rSCAN predicts that RbTaOBr4 (C2, No. 5) (remark: doubtful) has a hole eff. mass (directional harmonic avg.) of 1.624 m_e.

In experiments on Mg0.5Zn0.5O (alloy), the band gap is 4.5 eV (film). DFT-PBEsol gives MgZnO2 (P6_3mc, No. 186) a calculated band gap of 1.62 eV.

HISS+SOC gives In2GeTe (I-42d, No. 122) a calculated band gap of 0.60 eV.

DFT-PBEsol predicts that SrCaN4 (C2) has a heat of formation of -0.63 eV per atom.

DFT-r2SCAN gives Li2LaScTe4 (P2/m, No. 10) (at the lattice parameters of Li2LaYTe4) an average nearest-neighbour interatomic distance of 3.065 angstrom and a mean Sc-site bond distance (CN = 6) of 3.020 angstrom.

DFT-r2SCAN predicts that LiY2AuO2Te2 (P-4m2, No. 115) (+2.4% axial strain in the [100] direction) has an E(ε) − E(0) of 4.067 meV atom⁻¹ and an applied uniaxial stress (σ > 0 for tension) of 2.711 GPa.

DFT-HSE06 gives zincblende CoN (-4.5% axial strain in the [110] direction) a cell volume per atom of 9.2 Å3/atom.

DFT-PBEsol predicts that Rb2NaNbO4 (I-42m, No. 121) has a heat of formation of -2.13 eV per atom.